Calculated properties

InGaZnO4 (P2/m), Sn on Ga's site next to a vacancy of O, with its cations ordered, on the O site with 2 Ga + 2 Zn neighbours at a mean 1.99 Å, net spin 0 μB at charge +3 and 1 μB at charge +2, in a metastable form at charge +3 by HSE06 (remark: one charge is never the lowest (negative U); the pair isn't bound at some charges) -> transition level above valence band (+3/+2) 0.93 eV, transition level below conduction band (+3/+2) 2.09 eV
niobium disilicide (P6₂22), freestanding nanowire (growth direction [0001], diameter 0.65 nm), 15 atoms per unit cell, composition Nb₅Si₁₀ by r2SCAN (remark: partly reconstructed from the ideal cut) -> mean change in bond length on relaxing from the ideal cut 4.2 %, largest distance between nuclei across the wire 5.9 Å
borophosphosilicate glass (BPSG) with 3 B and 2 P atoms per 14 Si atoms (Si₂₈B₆P₄O₇₅ cell), reaction Si-O + H2 → Si-H + H-O of one molecule with one Si-O bond, mean from a sample of 3 typical bonds by r2SCAN on r2SCAN+rVV10 geometries (remark: barely checked against measurements; the glass is a bond-switching model; probably about 0.2 eV too low, to judge by coupled cluster on molecules; at some sites a higher saddle may lie on the way) -> transition-state energy (relative to the free gas and the empty glass) 2.75 eV, activation barrier (from the molecule's lowest state beside the bond) 2.58 eV
the gas-phase reaction Al(MeCp)I2 → AlI2 + MeCp by r2SCAN-D4//PBE0-D3(BJ) (remark: not checked against measurements) -> reaction enthalpy at 298 K 293.7 kJ/mol
reactant complex of the gas-phase addition MoO2(acac)2 + H2O → MoO(acac)2(OH)2, singlet; acac: acetylacetonate by ωB97X-D3(BJ) -> H-O distance (bond that the reaction breaks) 0.97 Å, H-O Mayer bond order (bond that the reaction breaks) 0.98, Mo-O distance (bond that the reaction forms) 4.04 Å, Mo-O Mayer bond order (bond that the reaction forms) 0.02, H-O distance (bond that the reaction forms) 3.04 Å, H-O Mayer bond order (bond that the reaction forms) 0.00
amorphous Al2O3 with 7.2 OH per nm², reaction O-H* + AsH3 → O-AsH2* + H2, 1.11 nm² cell by optB88-vdW//r2SCAN+rVV10 (remark: r2SCAN+rVV10 missed its lab check on barriers; a lower path may exist; one patch of a glass that a learned potential made; the slab has a lower form) -> activation barrier (from the adsorbed state) 1.82 eV, transition-state energy (relative to the separated reactants) 1.39 eV
(0001) face of beta-Si₃N₄ carrying 6.0 NH₂ sites and 6.0 NH sites per nm², band of the N-H stretch of weakly hydrogen-bonded NH bonded to two Si (mixed with the N-H stretch of hydrogen-bonded NH bonded to two Si; one mode per cell) at the reacting site after the step Mo(CO)6 → Mo(CO)5* + CO, simulation cell of 1.5 nm² by r2SCAN+rVV10 (remark: the product may have lower forms) -> mean length of the stretching bonds 1.016 Å, Cartesian force constant between the bond's two atoms (along the bond) 39.8 eV/Å², share of the named motion in the band 73 %, hydrogen-bond length from H to N 2.40 Å
freestanding (111)-oriented ZrO₂ thin film 5 cation layers thick, cut from the ferroelectric orthorhombic Pca2_1 phase, polar c direction, ε∥ = +1.5% (biaxial), both faces bare by r2SCAN+rVV10 (remark: not checked against measurements) -> effective coordination number in cation layer 1 (counted from the polarization's positive face) 5.5, effective coordination number in cation layer 2 (counted from the polarization's positive face) 6.5, effective coordination number in cation layer 3 (counted from the polarization's positive face) 6.4, effective coordination number in cation layer 4 (counted from the polarization's positive face) 6.5, effective coordination number in cation layer 5 (counted from the polarization's positive face) 5.6
a C vacancy near the interface of SiO2 on 4H-SiC(11-20), 2.2 Å into the 4H-SiC from interface 2, at a site bonded to 4 Si by HSE06 (remark: one site in one model; one charge is only metastable; the defect moves or rebonds away from this site; a charge may be bound only by the small cell; this method missed its lab check) -> transition level above valence band of 4H-SiC (0/-1) 3.46 eV, transition level below conduction band of 4H-SiC (0/-1) -0.32 eV, transition level above valence band of amorphous SiO2 (0/-1) 5.57 eV, transition level below conduction band of amorphous SiO2 (0/-1) 1.90 eV
amorphous indium gallium zinc oxide with an atomic ratio of In:Ga:Zn = 1:4:1, Ga atom (bonded to 6 O; to 5 O without the defect; 3.97 Å from the defect) at an O vacancy (charge +2; the missing O was bonded to 1 In and 2 Ga; nearest metals Ga at 2.4 Å, In at 2.5 Å, Ga at 2.9 Å, Ga at 2.9 Å and Ga at 3.3 Å) by r2SCAN (remark: such values missed their lab check; a learned potential made the glass; the sign means little, as η is near 1) -> quadrupole coupling C_Q of ⁷¹Ga 11.2 MHz, field-gradient asymmetry η 0.98
gallium monoarsenide (F4̄3m), As vacancy at the As-core 30° Shockley partial, Burgers vector 1/6⟨112⟩, line along ⟨110⟩, glide plane (111), core structure: glide set, with its core atoms paired along the line, one defect per 16.0 Å of line by HSE06 on r2SCAN geometries (remark: the same calculation in r2SCAN missed its lab check in Si; includes the potential of a charged line, which depends on the cell) -> binding energy to the dislocation (positive if they attract, Fermi level 0.12 eV above the valence band) 1.14 eV, binding energy to the dislocation (positive if they attract, Fermi level 0.93 eV above the valence band) 1.98 eV
lanthanum interstitial in methylated silica glass (SiCOH) with two methyls per three silicon atoms, defect charge 0, energetically preferred site of each cell, arithmetic mean over cells by DD-PBE0 on r2SCAN geometries (remark: not checked against measurements; the glass is a bond-switching model) -> solution energy (against a free La atom) -2.42 eV
rutile tin(IV) oxide (P4₂/mnm), Sn vacancy defect paired with the H interstitial (v_Sn–Hᵢ), most stable configuration of each charge state by DD-r2SCAN (remark: the supercell may bias an open shell's anisotropy; not checked against measurements) -> slope of the formation energy with tensile biaxial strain in the (001) plane (charge -2, Fermi level at the valence band top) -185 meV/%, slope of the formation energy with tensile strain under uniaxial stress along [100] (charge -2, Fermi level at the valence band top, minimum over orientations) -47 meV/%, slope of the formation energy with tensile strain under uniaxial stress along [100] (charge -2, Fermi level at the valence band top, maximum over orientations) -26 meV/%
gas-phase reaction S(OEt)2 → SH(OEt) + MeCHO by transition-state theory on PBE0-D3(BJ) (remark: not checked against measurements) -> log10 of the high-pressure rate constant in s⁻¹ (200 °C) -9.5, log10 of the high-pressure rate constant in s⁻¹ (300 °C) -5.5, log10 of the high-pressure rate constant in s⁻¹ (400 °C) -2.7
pair of neutral Ca and Mn atoms in vacuum, different orbitals for different spins, lowest state found by scalar-relativistic MP2 (remark: unlike r2SCAN's) -> net number of unpaired spins (1.5 Å apart) 1, net number of unpaired spins (1.6 Å apart) 1
a-Ga₂O₃, O atom (bonded to 3 Ga; to 4 Ga without the defect; 3.66 Å from the defect) at an O vacancy (charge +2; the missing O was bonded to 2 Ga; nearest metals Ga at 2.4 Å, Ga at 2.7 Å, Ga at 3.0 Å, Ga at 3.3 Å and Ga at 3.5 Å) by r2SCAN (remark: such values missed their lab check; a learned potential made the glass) -> quadrupole coupling C_Q of ¹⁷O 5.18 MHz, field-gradient asymmetry η 0.32